Simulation summary

According to r²SCAN+rVV10, Sc5Bi4Se (No. 166) has a volume of 25.4 Å³/atom.
At the HSEsol level, Cu12Nb3SbTe16 (No. 160) (nonmagnetic calculation) shows a volume of 25.9 Å³/atom.
At the r²SCAN level, Ho2Ge2O7 (Fd-3m) shows a volume of 10.9 Å³/atom.
At the r²SCAN level, Nb3Mo2Ru (No. 65) shows a volume of 16.4 Å³/atom.
According to r²SCANh, Ag8Ga7SbSe8S8 (P1) has a volume of 23.5 Å³/atom.
At the r²SCAN level, In24Al12ON36 (No. 1) (nonmagnetic calculation) shows a volume of 13.5 Å³/atom.
According to LDA, FeAg24Sn7 (No. 44) has a volume of 17.2 Å³/atom.
At the r²SCAN level, Co3Pt2Ga8 (No. 65) shows a volume of 14.9 Å³/atom.